Calculated properties

Crystal & Symmetry & Case & Functional & Remark & Result \\
\hline
Sc-doped wurtzite AlN with Sc on 25% of cation sites, confined to alternate (0001) planes & - & Al$_{36}$Sc$_{12}$N$_{48}$ cell at zero stress, most favorable ferroelectric switching path found without constraints in 48 formula units & r2SCAN+rVV10 & not checked against measurements & switching barrier E$_{b}$ 77.6 meV per formula unit \\
one excess H2O in molecular or dissociated (2 OH) form in a-InGaZnO (In/Ga/Zn = 2/1/3) & - & at a site beside a void where it rests at charge 0 as two hydroxyls, with O bonded to Zn at 2.03 Å, Zn at 2.23 Å, In at 2.27 Å, and O bonded to Ga at 1.89 Å, Zn at 1.99 Å, Zn at 2.20 Å, Fermi level at the conduction band minimum, against water vapour & r²SCAN & a learned potential made the glass; not checked against measurements, and a related check on crystals missed; without dispersion; one site in one model; includes a lasting rearrangement of the glass & formation energy in charge state 0 -1.43 eV \\
substitutional Cu on the Ru sublattice at the Σ9 (221)/[1$\bar{1}$0] STGB in CsCl-type RuAl & - & areal solute density 1/0.80 nm⁻² & GGA-PBEsol & not checked against measurements & Rice-Wang change in work of separation per solute atom, solute at its most stable site on either fracture surface (negative if embrittling) -1.42 eV \\
bare Si(100), with buckled dimers (p(2×2)) & - & N atom (in C9H24HfN3; bonded to 2 C and Hf, and to Si of the surface) of the adsorbed product of the step Hf(NEtMe)4 → Hf(NEtMe)3* + NEtMe*, coverage 0.85 per nm² & PBEsol ΔSCF on r2SCAN+rVV10 geometries & not checked against measurements; the product may have lower forms & N 1s binding energy shift vs. N bound to 2 C and Hf in gaseous TEMAH 1.50 eV \\
surface-hydroxylated m-HfO$_{2}$($\bar{1}$11) (2.3 OH_t and 2.3 OH_br per nm²) & - & reacted CF2 (split into CHF (with H from the slab, on O) and F (on Hf)), adsorbed at an areal density of 0.76/nm² & r2SCAN on r2SCAN+rVV10 geometries & other products may be lower & vacuum-level shift upon adsorption (vs. the adsorbate-free surface) 0.01 eV \\
wurtzite GaN with Zn on 8.33% of the cation sites and Ti on 8.33% of the cation sites & - & stress-free, one quasi-random Ga40Zn4Ti4N48 cell, uniform polarization reversal through the layered hexagonal structure & r2SCAN+rVV10 & this method missed its lab check; real films switch at far lower fields & intrinsic coercive field for forward switching, from the steepest slope of the energy path 33.1 MV/cm; intrinsic switching field from the maximum slope of the energy path, backward 31.8 MV/cm \\
4H-SiC & P63mc & As on Si's site next to interstitial O, 4H polytype, charge 0, spin 1/2, on the quasi-cubic site of Si, about C1 symmetry, nucleus: As with 4 C at 1.89 to 1.92 Å, part of the defect, 3.66 Å from the atom with the most spin & HSE & this charge is never the stable one; probably depends on the cell's size; rough, as it's sensitive to the k-mesh; the isotropic part lacks core polarization; in a test radical the isotropic part was over 25% off the all-electron value & A$_{iso}$(⁷⁵As) 101 MHz; ⁷⁵As anisotropic HFCC (A∥ − A$_{iso}$)/2 1.47 MHz \\
a stack of WSe2, MoSe2 and WSe2 (bottom to top) in AbA BcB CaC stacking & - & sites lettered from the bottom, anions in capitals, strained to a common lattice & HSE06 on r2SCAN+rVV10 geometries & not checked against measurements & VB edge position at Γ relative to E$_{vac}$ on the upper side -5.434 eV; VBM weight on layer 1 from the bottom 17 %; VBM weight on layer 2 from the bottom 49 %; VBM weight on layer 3 from the bottom 34 %; K-point conduction-band minimum (CBM) measured from the upper-surface vacuum level -3.837 eV; layer-projected weight of the conduction band minimum (CBM) on layer 1 from the bottom 0.00 % \\
electron-attachment-induced fragmentation of vapor-phase NiF(OH) into Ni(OH)⁻ and neutral F & - & - & B2GP-PLYP-D3(BJ)//ωB97X-D3(BJ) & not checked against measurements; a ground state's spin is unsure & E$_{th}$ (thermochemical, 0 K) 4.29 eV \\
a parallel bilayer of WSe2 sliding from AbA BcB to AbA CaC stacking & - & under a vertical pressure of 8 GPa, sites lettered from the bottom, anions in capitals & optB86b-vdW & the same calculation in r2SCAN+rVV10 missed its lab check; sensitive to the choice of valence shells & shear domain wall thickness in the FK model 2.06 nm \\
am-In$_{2}$O$_{3}$ & - & In atom (bonded to 6 O; 3.26 Å from the defect) at interstitial H (charge -1; as H on metal; nearest metals In at 1.9 Å, In at 2.0 Å, In at 2.8 Å, In at 2.8 Å and In at 3.3 Å) & r²SCAN & not checked against measurements; a learned potential made the glass; usually not the lowest form at this charge; without the cell's charged background, about 0.2 eV higher per unit of positive charge; with the core hole its sign may differ & ΔE$_{B}$(In 1s, initial state) with respect to the pristine-film In average 0.24 eV; initial-state In 1s core-level binding energy shift relative to the same atom in the defect-free structure 0.02 eV \\
amorphous GaZnO_x (Ga/Zn = 2/1) & - & O atom (bonded to 3 Ga at 1.85 to 2.00 Å), melt-quench model no. 2, without defects & LAK on r2SCAN geometries & such values missed their lab check; a learned potential made the glass & C_Q (e²qQ/h) of ¹⁷O 4.52 MHz \\
the reaction SiHCl* → SiCl* + H* on W(110) & - & - & rev-vdW-DF2 & this method missed its lab check & E$_{a}$ from the adsorbed reactant 0.02 eV \\
low-density a-InGaZnO$_{4}$ (ρ = 5.53 g/cm³) & - & In atom (neighbours O at 2.05, 2.09, 2.10, 2.20 and 2.23 Å; nearest metal Ga at 3.07 Å; 3.52 Å from the defect) at interstitial H (charge 0; as H on metal; nearest metals Zn at 1.7 Å, Zn at 1.7 Å, Ga at 3.0 Å, Zn at 3.3 Å and In at 3.4 Å) & HSE06 on r2SCAN geometries & a learned potential made the glass; the structure isn't a minimum in HSE06; this method's Ga and In couplings were 30 to 70% too small in two measured radicals; the isotropic part lacks core polarization; this form is never the stable one in HSE06 & A$_{iso}$(¹¹⁵In) -23.9 MHz; weakest principal hyperfine coupling to the indium-115 nucleus -23.4 MHz; principal ¹¹⁵In hyperfine coupling constant of intermediate magnitude -23.8 MHz; ¹¹⁵In HFCC (largest-magnitude principal component) -24.4 MHz \\
(La, Ga) co-substituted perovskite SrTiO$_{3}$ (1 La on Sr sites and 1 Ga on Ti sites per 8 formula units) & - & one quasirandom arrangement, vanishing stress tensor, sp. gr. P1 & r2SCAN+rVV10 & not checked against measurements; its symmetry isn't settled & average length of the bonds to strontium 2.732 Å; min. Sr bond length 2.570 Å; effective number of neighbours coordinating strontium 11.3; largest strontium shift from the ideal position 0.06 Å; average length of the bonds to lanthanum 2.671 Å; min. La bond length 2.543 Å \\
cubic diamond (C) & - & gallium on a lattice site (GaC), net charge -1 e & HSE06 (partly with r2SCAN force constants) + T-matrix & not checked against measurements & resonant frequency of phonon–defect scattering 8.4 THz \\
the aqueous reaction SiF2(OSiH3)2 + H2O2 → SiF2(OOH)(OSiH3) + SiH3(OH) & - & undissociated molecules at 1 mol/L in pure water, no explicit solvent & PBE0-D3(BJ)/SMD//B3LYP-D4 & checked against only a few measurements & free energy of reaction ΔG$_{r}$ (T = 25 °C) 44.4 kJ mol⁻¹ \\
O diffusion into the Si-terminated IrSi(011) surface & - & axes b < a < c, 1.3 O atoms/nm², from its most stable site on the surface to that up to 2.15 Å deep & RPBE on rescaled rev-vdW-DF2 geometries & not checked against measurements & zero-point-exclusive overall barrier height 2.81 eV \\
SiHCH$_{3}$* → CH$_{3}$* + SiH* on Si-terminated NbSi$_{2}$(10$\bar{1}$2) & - & - & RPBE//rev-vdW-DF2 & - & E$_{a}$ from the adsorbed reactant 1.17 eV \\
amorphous In-Ga-Zn oxide (In:Ga:Zn = 2:3:1) & - & Zn atom (with a share of the trapped electrons; neighbours O at 2.01, 2.03 and 2.05 Å; nearest metal In at 2.70 Å; 3.5 Å from the defect) at interstitial H (charge -1; as a hydroxyl; nearest metals Ga at 2.3 Å, Ga at 2.4 Å, Ga at 2.5 Å, In at 2.5 Å and In at 2.8 Å) & r²SCAN & such values missed their lab check; a learned potential made the glass; it may ionize in a larger cell; metals trap two of the electrons, and in HSE06 such forms are almost never as stable as charge +1 & zinc-67 quadrupolar coupling C_Q 13.7 MHz; η (EFG) 0.24 \\
dissociation of adsorbed CH$_{3}$N(CH$_{2}$)CH$_{2}$CH$_{2}$N(CH$_{3}$)CH$_{3}$ into adsorbed CH$_{3}$N(CH)CH$_{2}$CH$_{2}$N(CH$_{3}$)CH$_{3}$ and H on the Al/Ni-terminated NiAl(110) surface & - & - & rev-vdW-DF2 & this method missed its lab check & E$_{a}$ from the adsorbed reactant 0.70 eV \\
gaseous RuF(CO)4 & - & name: tetracarbonylfluororuthenium & ωB97X-D3(BJ) & - & Hirshfeld partial charge on ruthenium 0.32 e; Hirshfeld partial charge on fluorine -0.38 e; algebraically smallest Hirshfeld charge of an individual carbon monoxide ligand -0.05 e; most positive Hirshfeld charge on a single CO ligand 0.05 e; unpaired spin population on ruthenium from Hirshfeld analysis 0.63; unpaired spin population on fluorine from Hirshfeld analysis 0.05 \\
amorphous In-Ga-Zn-O (In:Ga:Zn = 5:1:3) & - & In atom (neighbours O at 2.07, 2.13, 2.20, 2.24 and 2.29 Å; H at 1.96 Å; nearest metal Zn at 3.02 Å; 1.96 Å from the defect) at interstitial H (charge 0; as H on metal; nearest metals Zn at 1.8 Å, In at 2.0 Å, In at 2.7 Å, Zn at 2.9 Å and Zn at 3.6 Å) & HSE06 on r2SCAN geometries & a learned potential made the glass; the structure isn't a minimum in HSE06; this form is never the stable one in HSE06 & l = 0 component of the spin population in the atom's PAW augmentation sphere -0.004 electrons; on-site p spin magnetisation within the PAW radius 0.008 electrons; d spin density integrated over the atom's PAW sphere 0.020 electrons \\
monoclinic (P21/c) Hf0.5Zr0.5O2 with Ge on 25% of the cation sites & - & stress-free, one quasi-random Hf12Zr12Ge8O64 cell & HSE & not checked against measurements; the monoclinic phase is strongly distorted & smallest pseudocubic lattice constant 5.016 Å; second-longest pseudocubic lattice parameter 5.029 Å; pseudocubic long-axis length 5.377 Å \\